{"compound": "Cu3Fe (110) surface", "space_group": "#123", "system": "5.4 Å thick", "method": "DFT (PBE)", "surface energy per unit area [J/m²]": 1.69}
{"compound": "Zn3MgO4 (11-20) surface", "space_group": "#160", "system": "6.5 Å thick", "method": "DFT-LDA", "remark": "doubtful: it includes the strain energy of another functional's geometry", "surface energy per unit area [J/m²]": 1.29}
{"compound": "Ti2ZrHf3N6 (100) surface", "space_group": "#12", "system": "4.7 Å thick", "method": "DFT (PBEsol)", "surface energy per unit area [J/m²]": 3.15}
{"compound": "α′-InAg3 (111) surface", "system": "7.3 Å thick", "method": "PET-MAD-S 1.6 (machine-learned potential)", "surface energy per unit area [J/m²]": 0.73}
{"compound": "Cu2Co3 (001) surface", "space_group": "#71", "system": "12.6 Å thick", "method": "MACE-MPA-0 (machine-learned potential)", "surface energy per unit area [J/m²]": 1.59}
{"compound": "chalcopyrite-type CuPN2 (110) surface", "system": "4.6 Å thick", "method": "DFT (r2SCAN)", "surface energy per unit area [J/m²]": 1.66}
{"compound": "zincblende boron nitride (110) surface", "system": "9.0 Å thick", "method": "DFT-LDA", "remark": "doubtful: it includes the strain energy of another functional's geometry", "surface energy per unit area [J/m²]": 3.44}
{"compound": "NaCl-type gallium mononitride (001) surface", "system": "6.4 Å thick", "method": "DFT (PBE)", "surface energy per unit area [J/m²]": 0.83}
{"compound": "ThPd2Si2", "space_group": "I4/mmm", "system": "(100) surface, 8.4 Å film", "method": "PET-OMat-S (machine-learned potential)", "surface energy per unit area [J/m²]": 1.47}
{"compound": "NiTiSi (001) surface", "space_group": "#129", "system": "12.4 Å thick", "method": "DFT (PBE)", "surface energy per unit area [J/m²]": 1.81}
{"compound": "wolframite InTaO4", "space_group": "P2/c", "system": "(001) surface, 7.8 Å film", "method": "optB88-vdW", "remark": "doubtful: it includes the strain energy of another functional's geometry", "surface energy per unit area [J/m²]": 1.66}
{"compound": "Al7Cu (110) surface", "space_group": "#47", "system": "6.8 Å thick", "method": "EAM (force field)", "surface energy per unit area [J/m²]": 1.00}
{"compound": "Be2K2AsP (11-20) surface", "space_group": "#187", "system": "7.6 Å thick", "method": "DFT (PBEsol)", "surface energy per unit area [J/m²]": 0.63}
{"compound": "InAgAu3 (11-20) surface", "space_group": "#156", "system": "6.9 Å thick", "method": "DFT (PBEsol)", "remark": "doubtful: it includes the strain energy of another functional's geometry", "surface energy per unit area [J/m²]": 0.89}
{"compound": "AlGa2InP4 (010) surface", "space_group": "#8", "system": "7.8 Å thick", "method": "PET-MAD-S 1.6 (machine-learned potential)", "surface energy per unit area [J/m²]": 0.75}
{"compound": "Sn2ZnO5 (001) surface", "space_group": "#63", "system": "5.1 Å thick", "method": "MACE-MPA-0+D3(BJ) (machine-learned potential)", "surface energy per unit area [J/m²]": 1.85}
{"compound": "HgSbTe2 (11-20) surface", "space_group": "#187", "system": "7.7 Å thick", "method": "DFT (PBE)", "remark": "doubtful", "surface energy per unit area [J/m²]": 0.06}
{"compound": "L11 PtCo (10-10) surface", "system": "4.6 Å thick", "method": "EAM (force field)", "surface energy per unit area [J/m²]": 2.62}
{"compound": "Al3Cu (010) surface", "space_group": "#166", "system": "4.2 Å thick", "method": "DFT (r2SCAN)", "remark": "doubtful: it includes the strain energy of another functional's geometry", "surface energy per unit area [J/m²]": 1.18}
{"compound": "Ru2GeSi (100) surface", "space_group": "#4", "system": "9.6 Å thick", "method": "DFT (PBE)", "surface energy per unit area [J/m²]": 1.77}
{"compound": "β-gallium sesquioxide (100) surface", "system": "6.0 Å thick", "method": "DFT (PBE)", "remark": "doubtful: it includes the strain energy of another functional's geometry", "surface energy per unit area [J/m²]": 0.38}
{"compound": "vacancy-ordered double perovskite cesium chlorostannate (111) surface", "space_group": "#225", "system": "12.4 Å thick", "method": "PBEsol+D3(BJ)", "remark": "doubtful: it includes the strain energy of another functional's geometry", "surface energy per unit area [J/m²]": 0.18}
{"compound": "LuZrAu4", "space_group": "C2/m", "system": "(100) surface, 13.3 Å film", "method": "DFT (r2SCAN)", "remark": "doubtful: it includes the strain energy of another functional's geometry", "surface energy per unit area [J/m²]": 1.59}
{"compound": "La2ZnP2Te (11-20) surface", "space_group": "#187", "system": "9.2 Å thick", "method": "RPBE", "remark": "doubtful: it includes the strain energy of another functional's geometry", "surface energy per unit area [J/m²]": 0.54}